Simulation summary

amorphous multicomponent oxide with In, Ga and Zn cations in a mole ratio of 3:2:1, In atom (bonded to 6 O; 3.72 Å from the defect) at an O vacancy holding one H (charge -1; as H on metal; the missing O was bonded to 1 In, 1 Ga and 1 Zn; nearest metals In at 1.7 Å, Ga at 1.8 Å, Ga at 2.7 Å, Ga at 3.1 Å and In at 3.7 Å) / r²SCAN (remark: not checked against measurements; a learned potential made the glass; metals trap two of the electrons, and in HSE06 such forms are almost never as stable as charge +1; includes a lasting rearrangement of the glass; without the cell's charged background, about 0.2 eV higher per unit of positive charge; with the core hole its sign may differ) / initial-state ΔBE(In 1s) vs. the In mean in the defect-free film: 0.05 eV / initial-state contribution to the In 1s binding energy shift, referenced to the same atom with no defect present: -0.03 eV